First-principles data

Within scalar-relativistic Hartree-Fock, an isolated pair of neutral Al and Pd atoms (lowest electronic state found, classical scattering by the repulsive part of the potential, by centre-of-mass energy) (remark: not checked against measurements) is found to have a σ_MT(E = 100 eV) of 3.62 Å², a σ_MT(E = 300 eV) of 2.22 Å², a σ_MT(E = 1000 eV) of 1.10 Å² and a σ_MT(E = 3000 eV) of 0.529 Å².
the strontium–tin neutral-atom pair in isolation (collision treated classically, repulsive wall only, lowest state found, as a function of relative translational energy) was studied in scalar-relativistic CCSD(T) (remark: not checked against measurements), where its σ_MT(E = 100 eV) equals 5.43 Å², its σ_MT(E = 300 eV) equals 3.31 Å², its σ_MT(E = 1000 eV) equals 1.84 Å² and its σ_MT(E = 3000 eV) equals 0.967 Å².
Within scalar-relativistic ωB97M-V, the potassium–arsenic neutral-atom pair in isolation (collision treated classically, repulsive wall only, lowest state found, as a function of relative translational energy) (remark: not checked against measurements) is found to have a σ_MT(E = 100 eV) of 3.91 Å², a σ_MT(E = 300 eV) of 2.28 Å², a σ_MT(E = 1000 eV) of 1.11 Å² and a σ_MT(E = 3000 eV) of 0.543 Å².
Within scalar-relativistic CCSD(T), the scandium–bismuth neutral-atom pair in isolation (collision treated classically, repulsive wall only, lowest state found, as a function of relative translational energy) (remark: not checked against measurements) is found to have a σ_MT(E = 100 eV) of 5.18 Å², a σ_MT(E = 300 eV) of 3.12 Å², a σ_MT(E = 1000 eV) of 1.65 Å² and a σ_MT(E = 3000 eV) of 0.864 Å².
Within scalar-relativistic MP2, the fluorine–lead neutral-atom pair in isolation (collision treated classically, repulsive wall only, lowest state found, as a function of relative translational energy) (remark: not checked against measurements) is found to have a σ_MT(E = 100 eV) of 3.51 Å², a σ_MT(E = 300 eV) of 2.14 Å², a σ_MT(E = 1000 eV) of 1.10 Å² and a σ_MT(E = 3000 eV) of 0.535 Å².
Within scalar-relativistic ωB97M-V, an isolated pair of neutral Cl and Mn atoms (lowest electronic state found, classical scattering by the repulsive part of the potential, by centre-of-mass energy) (remark: not checked against measurements) is found to have a σ_MT(E = 100 eV) of 3.10 Å², a σ_MT(E = 300 eV) of 1.83 Å², a σ_MT(E = 1000 eV) of 0.923 Å² and a σ_MT(E = 3000 eV) of 0.428 Å².
the argon–lanthanum neutral-atom pair in isolation (collision treated classically, repulsive wall only, lowest state found, as a function of relative translational energy) was studied in scalar-relativistic r2SCAN (remark: not checked against measurements), where its σ_MT(E = 100 eV) equals 4.93 Å², its σ_MT(E = 300 eV) equals 2.90 Å², its σ_MT(E = 1000 eV) equals 1.43 Å² and its σ_MT(E = 3000 eV) equals 0.702 Å².
an isolated pair of neutral Ne and Kr atoms (lowest electronic state found, classical scattering by the repulsive part of the potential, by centre-of-mass energy) was studied in scalar-relativistic ωB97M-V (remark: the same calculation in r2SCAN missed its lab check on noble gases' repulsion below 80 eV), where its σ_MT(E = 100 eV) equals 3.06 Å², its σ_MT(E = 300 eV) equals 1.75 Å², its σ_MT(E = 1000 eV) equals 0.852 Å² and its σ_MT(E = 3000 eV) equals 0.382 Å².
the silicon–hafnium neutral-atom pair in isolation (collision treated classically, repulsive wall only, lowest state found, as a function of relative translational energy) was studied in scalar-relativistic r2SCAN (remark: not checked against measurements), where its σ_MT(E = 100 eV) equals 3.92 Å², its σ_MT(E = 300 eV) equals 2.39 Å², its σ_MT(E = 1000 eV) equals 1.23 Å² and its σ_MT(E = 3000 eV) equals 0.625 Å².
the hydrogen–potassium neutral-atom pair in isolation (collision treated classically, repulsive wall only, lowest state found, as a function of relative translational energy) was studied in scalar-relativistic MP2 (remark: not checked against measurements; less sure, as one determinant describes the pair poorly), where its σ_MT(E = 300 eV) equals 0.345 Å², its σ_MT(E = 1000 eV) equals 0.0967 Å² and its σ_MT(E = 3000 eV) equals 0.0251 Å².
Within scalar-relativistic r2SCAN, the rhenium–mercury neutral-atom pair in isolation (collision treated classically, repulsive wall only, lowest state found, as a function of relative translational energy) (remark: not checked against measurements) is found to have a σ_MT(E = 100 eV) of 5.79 Å², a σ_MT(E = 300 eV) of 3.80 Å², a σ_MT(E = 1000 eV) of 2.27 Å² and a σ_MT(E = 3000 eV) of 1.33 Å².
Within scalar-relativistic MP2, the selenium–strontium neutral-atom pair in isolation (collision treated classically, repulsive wall only, lowest state found, as a function of relative translational energy) (remark: not checked against measurements; less sure, as one determinant describes the pair poorly) is found to have a σ_MT(E = 100 eV) of 4.76 Å², a σ_MT(E = 300 eV) of 2.85 Å², a σ_MT(E = 1000 eV) of 1.49 Å² and a σ_MT(E = 3000 eV) of 0.785 Å².